formula & symmetry & case & functional & remark & result \\
\hline
orthorhombic ZnSiN2 & Pna2_1, #33 & -1.5% [100] uniaxial strain & DFT (PBEsol) & doubtful & hole mass (harmonic mean over directions) 1.227 m_e \\
InGaS2 & P-6m2 & - & MACE-MPA-0+D3(BJ) (machine-learned potential) & - & lowest optical phonon at the zone centre (negative if imaginary) 25.11 cm⁻¹ \\